First-principles data

| Compound | Space group | System | measured | Method | Remark | Surface energy γ [J m⁻²] |
|---|---|---|---|---|---|---|
| Pb3SSeTe | I4mm | (100) surface, 8.7 Å film | - | DFT-PBEsol | - | 0.24 |
| MgCdZn2O4 | P3m1 | (11-20) surface, 6.7 Å film | - | MACE-MPA-0 (machine-learned potential) | - | 0.82 |
| ordered Sc0.5In0.5N(0 1 0) surface | C2/m | 4.8 Å film | - | WC | doubtful: it includes the strain energy of another functional's geometry | 2.46 |
| rock-salt CsBr(0 0 1) surface | - | 7.2 Å film | - | DFT (r2SCAN) | doubtful: it includes the strain energy of another functional's geometry | 0.09 |
| anatase-type SnO2(0 0 1) surface | - | 15.6 Å film | - | DFT-PBEsol | doubtful: it includes the strain energy of another functional's geometry | 1.69 |
| Ru2GeSi | P21 | (100) surface, 9.5 Å film | - | DFT (r2SCAN) | doubtful: it includes the strain energy of another functional's geometry | 1.93 |
| Pb3Se2Te | Immm | (100) surface, 4.5 Å film | - | PW91 | doubtful: it includes the strain energy of another functional's geometry | 0.24 |
| Ga2AlAs3(0 1 0) surface | Cm | 18.1 Å film | - | DFT-PBEsol | - | 0.78 |
| ordered Ga0.4Al0.6As(1 0 0) surface | I-4m2 | 8.1 Å film | - | rSCAN | doubtful: it includes the strain energy of another functional's geometry | 0.78 |
| MgLuLi2(1 1 0) surface | Fm-3m | 7.5 Å film | - | DFT-PBE | - | 0.75 |
| marcasite-type RuAs2(1 0 0) surface | Pnnm | 10.9 Å film | - | DFT-PBEsol | - | 2.30 |
| bcc Fe | Im-3m | (111) surface, 4.9 Å film | Fe (Im-3m): mean surface energy 1.95 J/m² (in ultra high vacuum or helium) | DFT-PBE | doubtful: it includes the strain energy of another functional's geometry | 2.82 |